With DFT-r2SCAN, we obtain for Pd5AuSb (space group P4/mmm, No. 123) an elastic constant (C11) of 186 GPa, an elastic constant (C12) of 134 GPa, an elastic constant (C13) of 141 GPa, an elastic constant (C33) of 192 GPa, an elastic constant (C44) of 62.6 GPa and an elastic constant (C66) of 53.7 GPa. Calculations on TiCo4Ga5 (space group P4/mmm, No. 123) with DFT-r2SCAN yield an elastic constant (C11) of 246 GPa, an elastic constant (C12) of 116 GPa, an elastic constant (C13) of 133 GPa, an elastic constant (C33) of 219 GPa, an elastic constant (C44) of 121 GPa and an elastic constant (C66) of 104 GPa. With r²SCAN+rVV10 shifted to the HSE06 gap, we obtain for BaSrMnS3 (space group Pnma, No. 62) a refractive index at 589 nm (along a) of 2.32, a refractive index at 589 nm (along b) of 2.38 and a refractive index at 589 nm (along c) of 2.33. Calculations on MnInF3 (space group P-1, No. 2) with r²SCAN+U+rVV10 yield a mean Bader charge (Mn) of 1.64 e, a mean Bader charge (In) of 0.89 e and a mean Bader charge (F) of -0.84 e. With r²SCAN+U shifted to the HSE06 gap, we obtain for CuCrO2 (space group C2/m, No. 12) an onset of direct absorption at 1 per μm of 3.69 eV, a theoretical onset above band gap of 0.43 eV, an onset of direct absorption at 10 per μm of 3.88 eV, a direct absorption at 589 nm of 0.00 per μm and an efficiency of an ideal solar cell 0.5 μm thick by direct absorption of 0.7 %. Calculations on Tl2MnAuBr6 (space group P1, No. 1) with r²SCAN+U+rVV10 yield an effective density of valence states at 300 K of 6.4e+19 per cm³, a distance to the next valence band of its spin of 0.15 eV and a distance to the valence top of the other spin of 0.06 eV. With r²SCAN+rVV10, we obtain for C20H17F5N2O2 (space group P1, No. 1) a bulk modulus of 11 GPa. With r²SCAN+U, we obtain for Sr6AlMo3O14 (space group C2, No. 5) an electron density of states mass of 6.0 m_e, an effective density of conduction states at 300 K of 3.7e+20 per cm³, a distance to the next conduction band of its spin of 0.03 eV, a hole mass of 4.3 m_e, a hole density of states mass of 5.5 m_e and an effective density of valence states at 300 K of 3.2e+20 per cm³. With DFT-r2SCAN, we obtain for TiTaN (space group Pnma, No. 62) an interband ε2 (3 eV) of 14 and an interband ε2 (5 eV) of 8.9. With DFT-r2SCAN, we obtain for Sc5Pd4Au (space group P4/mmm, No. 123) a volume of 18.2 Å³ per atom. With DFT-HSE06, we obtain for TiNiGe (space group Pnma, No. 62) a theoretical band gap of 0.00 eV. With r²SCAN+rVV10, we obtain for NaTlIn2I4 (space group P2/m, No. 10) a formation energy of -0.76 eV per atom.